We ran r²SCAN shifted to the HSE06 gap on ScNbCo₂Sb₂ [Pmn2₁] and found that its theoretical onset–gap separation (E_onset − E_gap) is 0.54 eV, its direct absorption onset at α = 10 μm⁻¹ is 1.94 eV, its direct optical absorption coefficient α at λ = 589 nm is 20 per μm and its ideal solar cell efficiency η (thickness L = 0.5 μm, direct absorption) is 18.8 %.
We ran r²SCAN shifted to the HSE06 gap on cobalt(II) sulfide [P4/m] and found that its theoretical onset–gap separation (E_onset − E_gap) is 0.01 eV, its direct absorption onset at α = 10 μm⁻¹ is 2.62 eV, its direct optical absorption coefficient α at λ = 589 nm is 0.00 per μm and its ideal solar cell efficiency η (thickness L = 0.5 μm, direct absorption) is 11.6 %.
We ran r²SCAN+U shifted to the HSE06 gap on NbV3O8 [Cm] and found that its theoretical onset–gap separation (E_onset − E_gap) is 0.06 eV, its direct absorption onset at α = 10 μm⁻¹ is 2.31 eV, its direct optical absorption coefficient α at λ = 589 nm is 0.00 per μm and its ideal solar cell efficiency η (thickness L = 0.5 μm, direct absorption) is 15.8 %.
When Mg4PuN5 [I4/m] is calculated with r²SCAN shifted to the HSE06 gap, the theoretical onset–gap separation (E_onset − E_gap) is 0.19 eV, the direct absorption onset at α = 10 μm⁻¹ is 2.63 eV, the direct optical absorption coefficient α at λ = 589 nm is 0.00 per μm and the ideal solar cell efficiency η (thickness L = 0.5 μm, direct absorption) is 12.8 %.